DFT results

With rev-vdW-DF2, we obtain for atomic H adsorbed on TiN(111), with a full layer of F in the places of the next N (coverage 1.08 per nm²) (remark: an idealized termination; a bond of the surface opens) a shortest bond from adsorbate H to surface Ti of 1.78 Å.

With RPBE, we obtain for H2 on the bare (001) surface of TiSi2 in the C54 structure (molecularly adsorbed at 0.64 per nm²) (remark: the thin slab distorts; the surface is metastable, as it has a lower form) a shortest bond from adsorbate H to surface Ti of 2.09 Å.

Calculations on B2H6 adsorbed on bare anatase TiO2(101) (coverage 0.86 per nm², intact) with r2SCAN+rVV10 yield a shortest bond from adsorbate H to surface Ti of 2.44 Å and a largest change in B-H bond length on adsorption of 0.011 Å.